Calculated properties

With RPBE, we obtain for SnLa3I3 (space group No. 214) (compare: elements) a volume in RPBE of 41.81 Å³ per atom and a formation energy in RPBE of -1.196 eV per atom. Calculations on CaLaO4 (space group No. 8) with r2SCAN+rVV10 (remark: the magnetic order is undecided) yield a net magnetic moment of 0.17 μB per atom. Calculations on thortveitite-type Co2P2O7 with r2SCAN+U+rVV10 yield a net magnetic moment of 0.00 μB per atom. Calculations on Al2SbP (space group No. 122) with derived from diffusion Monte Carlo on cohesion (with LDA's fixed nodes) and from the RPA on formation and cohesion (on r2SCAN's orbitals) yield a shortfall of the RPA's cohesive energy of 0.08 eV per atom. Calculations on spinel Rh2MnO4 with DFT (HSE06) yield a band gap of the HSE06 run from which G0W0 starts of 2.72 eV. Calculations on orthorhombic ZrSrO3 (space group No. 62) with DD-r2SCANH with spin-orbit coupling yield a calculated band gap of 6.34 eV. With r²SCAN, we obtain for Fe2Be (space group I4/mcm) a lead of parallel spins with both orders on one structure of 192.9 meV per magnetic atom, a change of the lead of parallel spins for each 1% more volume of -0.62 meV per magnetic atom, a size of the moments with parallel spins over that in the opposed order of 1.03 and an excess volume of parallel spins over the opposed order of -0.42 %. Calculations on W2VTi (space group No. 225) with r2SCAN+DMFT at 600 K with a fixed double counting yield a magnetic ions' share of the states at the poorer edge of the gap by DMFT, taken as 0 if there is no gap or a wide band sets it of 0.00 %. Calculations on the (110) surface of GaZr2 (space group No. 140) with r²SCAN yield a surface energy of 2.00 J/m². Calculations on the (011) surface of double perovskite Ca3TeO6 with r2SCAN+rVV10 yield a surface energy of 1.48 J/m². With r2SCAN+DMFT at 600 K with a fixed double counting, we obtain for OsMo2Ta3 (space group No. 65) a magnetic ions' share of the states at the poorer edge of the gap by DMFT, taken as 0 if there is no gap or a wide band sets it of 0.00 %. With r²SCAN, we obtain for Na3OBr (space group Pm-3m) a volume of 18.7 Å³ per atom. Calculations on Al2NiY (space group No. 63) with r²SCAN yield a shear modulus of 64 GPa and a Young's modulus of 158 GPa. Calculations on NiCaGeN (space group No. 129) with r2SCAN+DMFT at 600 K, paramagnetic yield a paramagnet's gap by DMFT of 0.0 eV. With r2SCAN+U, we obtain for VB2O4 (space group No. 60) a largest atomic moment of 2.27 μB, a magnetisation of 0.00 T and a lead of parallel spins over the best other order of -7 meV per magnetic atom. Calculations on AgCuIn2Sn2S8 (space group Imm2) with r²SCAN yield a formation energy of -0.57 eV per atom.